r2SCAN predicts that Mn4SnS8 in R-3m has a Mn 3d PDOS per atom integrated over occupied states of 5.2, an occupied Mn 3d band center relative to the Fermi level of -3.83 eV, a Sn 5s PDOS per atom integrated over occupied states of 1.6, an occupied Sn 5s band center relative to the Fermi level of -6.39 eV, a Sn 5p PDOS per atom integrated over occupied states of 1.7 and a S 3p PDOS per atom integrated over occupied states of 4.7.
r²SCAN+rVV10 predicts that Mg(HSO4)2·H2O in P21/c has a H 1s PDOS per atom integrated over occupied states of 0.4, an occupied H 1s band centre relative to the VBM of -7.16 eV, a S 3p PDOS per atom integrated over occupied states of 1.3, an occupied S 3p band centre relative to the VBM of -6.03 eV, an O 2p PDOS per atom integrated over occupied states of 4.9 and an occupied O 2p band centre relative to the VBM of -2.93 eV.
r2SCAN gives tetragonal TiMoSn in #139 a Ti 3d PDOS per atom integrated over occupied states of 2.9, an occupied Ti 3d band center relative to the Fermi level of -1.76 eV, a Mo 4d PDOS per atom integrated over occupied states of 5.3, an occupied Mo 4d band center relative to the Fermi level of -2.41 eV, a Sn 5s PDOS per atom integrated over occupied states of 1.4 and an occupied Sn 5s band center relative to the Fermi level of -7.78 eV.
r2SCAN gives InSn5 in P-1 an In 5s PDOS per atom integrated over occupied states of 1.3, an occupied In 5s band center relative to the Fermi level of -4.99 eV, an In 5p PDOS per atom integrated over occupied states of 1.8, an occupied In 5p band center relative to the Fermi level of -3.72 eV, a Sn 5s PDOS per atom integrated over occupied states of 1.5 and an occupied Sn 5s band center relative to the Fermi level of -6.84 eV.